{"compound": "CrGe2O6", "space_group": "Pmn21", "method": "HSE06 hybrid DFT", "Heyd–Scuseria–Ernzerhof (HSE06) energy gap Eg [eV]": 1.22}
{"compound": "Zn3MnS4", "space_group": "No. 156", "method": "HSE06 hybrid DFT", "Heyd–Scuseria–Ernzerhof (HSE06) energy gap Eg [eV]": 3.23}
{"compound": "monoclinic TlGaSe2", "space_group": "C2/c", "method": "HSE06 hybrid DFT", "Heyd–Scuseria–Ernzerhof (HSE06) energy gap Eg [eV]": 1.99, "lab value": "band gap = 1.93 eV (indirect)"}
{"compound": "K2CuCoO4", "space_group": "No. 82", "method": "HSE06 hybrid DFT", "Heyd–Scuseria–Ernzerhof (HSE06) energy gap Eg [eV]": 2.46}